Calculated properties

Crystal; Space group; Method; Result
MnFe2Ni3; P4/nmm, no. 129; SevenNet-0 (machine-learned potential); "elastic constant C44 71.32 GPa; Poisson's ratio (Hill average) 0.324"
Hf4Te3SeH4I4; R3m, no. 160; MACE-MPA-0+D3(BJ) (machine-learned potential); "elastic constant C44 12.62 GPa; highest zone-centre vibration of the computed cell 1104 cm⁻¹; energy of mixing from HfTeHI and HfSeHI in the R3m structure 3.177 meV/atom; Poisson's ratio (Hill average) 0.205"
Ga4Al2P3As3; P-4m2, no. 115; PET-MAD-S 1.6+D3(BJ) (machine-learned potential); "elastic constant C44 57.59 GPa; Poisson's ratio (Hill average) 0.249; Vickers hardness (empirical estimate) 6.704 GPa"
Au2CuSn; R3m; PET-MAD-S 1.6 (machine-learned potential); "elastic constant C44 9.13 GPa; Poisson's ratio (Hill average) 0.444"